DFT results

amorphous SiO$_{2}$ with 4.1 OH/nm², band of the rock of CH3 bonded to N (the 2nd highest in wavenumber of 4 such; one mode per cell) at the reacting site after the step O-H* + SiMe2(NMe2)2 → O-SiMe(NMe2)2* + CH4, A$_{cell}$ = 1.5 nm²
functional: r2SCAN+rVV10
remark: not checked against measurements; one small patch, and a learned potential made the glass; the product may have lower forms
infrared intensity (per cell, field normal to the surface): 23 km/mol